Formula & Symmetry & Theory & Result \\
\hline
Tl2AuBr4 & P4/mmm & r2SCAN+rVV10 & distance to the next valence band of its spin 0.56 eV \\
CaFeV(P2O7)2 & P1 & r2SCAN+U & distance to the next valence band of its spin 1.92 eV; distance to the valence top of the other spin 0.80 eV \\
FrCoTaO2F4 & C2 & r2SCAN+U & distance to the next valence band of its spin 0.00 eV \\
C4H8CuF2N2O2 & P21/c & r2SCAN+rVV10 & distance to the next valence band of its spin 0.51 eV \\
K3Zn2MnF9 & P4/mmm & r2SCAN+U & distance to the next valence band of its spin 0.23 eV \\
Rb3HgPd2F9 & P-3m1 & r2SCAN & distance to the next valence band of its spin 0.00 eV \\
TiH2Br3 & P63/mmc & r2SCAN+U+rVV10 & distance to the next valence band of its spin 0.00 eV \\
Na3YCr2S6 & C2/m & r2SCAN & distance to the next valence band of its spin 0.00 eV \\
Cs2RhO3 & Cmcm & r2SCAN+rVV10 & distance to the next valence band of its spin 0.28 eV \\
Sr6CaMn4O13 & P21 & r2SCAN+U & distance to the next valence band of its spin 0.06 eV \\
Mn2O3Br & Pnma & r2SCAN+U & distance to the next valence band of its spin 0.00 eV \\
Cs4Ca3InBr12 & Im-3m & r2SCAN+rVV10 & distance to the next valence band of its spin 2.25 eV \\